Crystal & Symmetry & Case & Theory & Bulk modulus B [GPa] \\
\hline
Nb4Ta3N7 & I4/mmm, tetragonal & I4/mmm site ordering, fraction of unlike pairs = 57% & PET-OMat-S (machine-learned potential) & 300 \\
BiAgLi2 & Cmcm, orthorhombic & - & GGA-PBE & 30 \\
CuTa & P-6m2, hexagonal & - & DFT-LDA & 189 \\
Ni7Hf4Ge6 & Im-3m, cubic & - & MACE-MPA-0 (machine-learned potential) & 156 \\
CoPt3Ge2Si2 & Pm, monoclinic & - & MACE-MPA-0 (machine-learned potential) & 173 \\
ordered AlP0.4As0.6 & R3m, rhombohedral & - & GFN1-xTB (tight binding) & 68 \\
MoCrN2 & P3m1, trigonal & - & MACE-MPA-0 (machine-learned potential) & 365 \\
CoPtNi2 & C2/m & - & EAM (force field) & 200 \\
Al5BP6 & Cm, monoclinic & - & GFN1-xTB (tight binding) & 76 \\
ordered Hf0.25Ti0.75N & Pm-3m, cubic & - & PET-OMAD-S (machine-learned potential) & 247 \\
ordered Hf0.2Zr0.8N & I4/m, tetragonal & - & PET-OMat-S (machine-learned potential) & 240 \\
HfSiC2 & P3m1, trigonal & - & GGA-PBE & 168 \\